{"compound": "CuPt2Zn", "space_group": "P4/mmm", "method": "GGA-PBEsol", "N(E) within ~0.4 eV of EF [states/eV per atom]": 0.582}
{"compound": "InTa4", "space_group": "C2/m", "system": "(100) surface, 20.3 Å thick", "method": "GGA-PBEsol", "specific surface energy [J/m^2]": 3.4}
{"compound": "Zr4PdAu", "space_group": "P4/mmm", "system": "(110) surface, 9.3 Å film", "method": "HSE", "remark": "doubtful: it includes the strain energy of another functional's geometry", "specific surface energy [J/m^2]": 1.9}
{"compound": "NbSiY", "space_group": "P4/nmm", "system": "(100) surface, 9.9 Å thick", "method": "LDA", "N(E) within ~0.2 eV of EF [states/eV per atom]": 1.083}
{"compound": "AgZnZr4", "space_group": "P4/mmm", "system": "(101) surface, 9.4 Å thick", "method": "LDA", "N(E) within ~0.2 eV of EF [states/eV per atom]": 1.129}
{"compound": "Br9CsHf2", "space_group": "P2/c", "system": "Cl substitutional on Br (site 1 of 5), Cl doping level: 2.78%", "method": "HSE", "length of lattice vector a [Å]": 10.61, "unit-cell parameter b [Å]": 7.256, "unit-cell parameter c [Å]": 13.53, "mean distance between the dopant and its 2 nearest neighbours [Å]": 2.570, "atomic volume change ΔΩ/Ω0 [%]": -0.444}
{"compound": "LaLi2NaP2", "space_group": "P-3m1", "system": "(11-20) surface, 4.3 Å thick", "method": "r²SCAN", "theoretical energy band gap [eV]": 1.6}
{"compound": "AuBaBiSe3", "space_group": "P21/m", "method": "WC", "remark": "doubtful: the cell's symmetry or starting geometry may have kept it from a lower structure", "theoretical energy band gap [eV]": 0.6}